First-principles data

Within r²SCAN-D4//ωB97X-D3(BJ), the gas-phase dissociative electron attachment e⁻ + Sn(SiMe3)Cl3 → SnCl3⁻ + SiMe3 (remark: not checked against measurements) is found to have a thermodynamic threshold (T = 0 K) of -1.08 eV. the gas-phase ion-pair formation e⁻ + Si(SiH3)F2 → Si(SiH3)F⁺ + F⁻ + e⁻ was studied in ωB97M-V//ωB97X-D3(BJ) (remark: not checked against measurements), where its thermodynamic threshold (T = 0 K) equals 10.13 eV. Within B2GP-PLYP-D3(BJ)//ωB97X-D3(BJ), the dissociation of an isolated GeH2FCl molecule into GeH2Cl and F⁻ upon capture of a free electron (remark: not checked against measurements) is found to have a thermodynamic threshold (T = 0 K) of 2.03 eV. the gas-phase ion-pair formation e⁻ + SiPh(OMe) → Si(OMe)⁺ + Ph⁻ + e⁻ was studied in ωB97M-V//ωB97X-D3(BJ) (remark: not checked against measurements), where its thermodynamic threshold (T = 0 K) equals 8.65 eV. Within CCSD(T)//ωB97X-D3(BJ), the gas-phase electron-impact dissociative ionization BH(NH2) + e⁻ → H⁺ + B(NH2) + 2e⁻ (remark: not checked against measurements) is found to have a thermodynamic threshold (T = 0 K) of 16.49 eV. the gas-phase dissociative ionization e⁻ + Mo(CO)3(CNMe) → Mo(CO)3 + CNMe⁺ + 2 e⁻ (CNMe: methyl isocyanide) was studied in PBE0-D3(BJ)//ωB97X-D3(BJ) (remark: not checked against measurements), where its thermodynamic threshold (T = 0 K) equals 13.04 eV. the dissociation of an isolated NbO(OH)3 molecule into Nb(OH)3 and O⁻ upon capture of a free electron was studied in r²SCAN-D4//ωB97X-D3(BJ) (remark: not checked against measurements; a ground state's spin is unsure), where its thermodynamic threshold (T = 0 K) equals 6.77 eV. the gas-phase ion-pair formation e⁻ + CFCl → CF⁺ + Cl⁻ + e⁻ was studied in B2GP-PLYP-D3(BJ)//ωB97X-D3(BJ) (remark: not checked against measurements), where its thermodynamic threshold (T = 0 K) equals 9.01 eV. Within r²SCAN-D4//ωB97X-D3(BJ), the gas-phase ion-pair formation e⁻ + BH(NMe2) → B(NMe2)⁺ + H⁻ + e⁻ (remark: not checked against measurements) is found to have a thermodynamic threshold (T = 0 K) of 10.61 eV. Within B2GP-PLYP-D3(BJ)//ωB97X-D3(BJ), dissociative electron capture by gaseous SiHFClBr to give SiHClBr⁻ and atomic fluorine (remark: not checked against measurements) is found to have a thermodynamic threshold (T = 0 K) of 4.14 eV. the gas-phase dipolar dissociation e⁻ + W(CO)5(NH3) → W(CO)5⁻ + NH3⁺ + e⁻ was studied in B2GP-PLYP-D3(BJ)//ωB97X-D3(BJ) (remark: not checked against measurements), where its thermodynamic threshold (T = 0 K) equals 9.40 eV. the gas-phase DI channel e⁻ + CFCl2Br → 2e⁻ + CFClBr⁺ + Cl was studied in CCSD(T)//ωB97X-D3(BJ), where its thermodynamic threshold (T = 0 K) equals 11.28 eV. Within ωB97M-V//ωB97X-D3(BJ), the gas-phase dissociative ionization e⁻ + AlMe2(SiCl3) → AlMe2⁺ + SiCl3 + 2 e⁻ (remark: not checked against measurements) is found to have a thermodynamic threshold (T = 0 K) of 9.27 eV. Within CCSD(T)//ωB97X-D3(BJ), the gas-phase dissociative electron attachment e⁻ + GeH(OMe) → GeH + OCH3⁻ (remark: not checked against measurements) is found to have a thermodynamic threshold (T = 0 K) of 2.29 eV. Within r²SCAN-D4//ωB97X-D3(BJ), the gas-phase dissociative ionization e⁻ + ZrMe → Zr⁺ + CH3 + 2 e⁻ (remark: not checked against measurements; a ground state's spin is unsure; an atom's spin-orbit lowering may be too small) is found to have a thermodynamic threshold (T = 0 K) of 9.01 eV. Within ωB97M-V//ωB97X-D3(BJ), the gas-phase ion-pair formation e⁻ + Ru(CO)4(NCMe) → Ru(CO)3(NCMe)⁻ + CO⁺ + e⁻ (NCMe: acetonitrile) (remark: not checked against measurements; far from the other functionals) is found to have a thermodynamic threshold (T = 0 K) of 14.78 eV. Within ωB97M-V//ωB97X-D3(BJ), the gas-phase dissociative electron attachment e⁻ + WF6(SMe2) → WF5(SMe2) + F⁻ (remark: not checked against measurements) is found to have a thermodynamic threshold (T = 0 K) of 0.45 eV. the gas-phase dissociative electron attachment e⁻ + SiMe3(OH) → SiMe2(OH) + CH3⁻ was studied in ωB97M-V//ωB97X-D3(BJ) (remark: not checked against measurements), where its thermodynamic threshold (T = 0 K) equals 4.00 eV. Within CCSD(T)//ωB97X-D3(BJ), the gas-phase ion-pair formation e⁻ + HfF(OH)3 → HfF(OH)2⁺ + OH⁻ + e⁻ (remark: not checked against measurements) is found to have a thermodynamic threshold (T = 0 K) of 10.86 eV. the gas-phase dissociative electron attachment e⁻ + W(O)Me2 → W(O)Me⁻ + CH3 was studied in CCSD(T)//ωB97X-D3(BJ) (remark: not checked against measurements; a ground state's spin is unsure), where its thermodynamic threshold (T = 0 K) equals 1.79 eV. Within PBE0-D3(BJ)//ωB97X-D3(BJ), the gas-phase electron-impact dissociative ionization HfF4 + e⁻ → F⁺ + HfF3 + 2e⁻ (remark: not checked against measurements) is found to have a thermodynamic threshold (T = 0 K) of 24.19 eV. the O⁻ + ReF⁺ ion-pair channel of gas-phase ReOF under electron impact was studied in PBE0-D3(BJ)//ωB97X-D3(BJ) (remark: not checked against measurements), where its thermodynamic threshold (T = 0 K) equals 13.31 eV. the gas-phase ion-pair formation e⁻ + MgCp(NCO) → Mg(NCO)⁺ + Cp⁻ + e⁻ was studied in B2GP-PLYP-D3(BJ)//ωB97X-D3(BJ) (remark: not checked against measurements), where its thermodynamic threshold (T = 0 K) equals 9.59 eV. the gas-phase dissociative ionization e⁻ + CF3SH → CF3 + SH⁺ + 2 e⁻ (parent molecule: trifluoromethanethiol) was studied in r²SCAN-D4//ωB97X-D3(BJ) (remark: not checked against measurements), where its thermodynamic threshold (T = 0 K) equals 13.46 eV.